Computed values

crystal; space group; theory; result
hexagonal TiCuZn; P-62m, No. 189; r2SCAN; "plasma frequency ω_p 2.83 eV; square root of the mean-square Fermi velocity 2.94 ×10⁵ m/s; λ × ρ_0 20.0 ×10⁻¹⁶ Ω m²; minimum unscreened plasma frequency 1.80 eV; max. plasma freq. 4.18 eV; ρ_0λ along the best axis 10.0 ×10⁻¹⁶ Ω m²"
tetragonal LaYMgZn; P4mm, No. 99; r2SCAN; "magnetisation μ_0M 0.029 T; P(E_F) -34 %"
alpha-Mn-type Zr5Re24; -; r2SCAN; "real permittivity ε′ at 633 nm 10; ε_2 at 633 nm 41"
monoclinic Li2CeS3; C2/c, No. 15; r2SCAN; calculated band gap 1.2 eV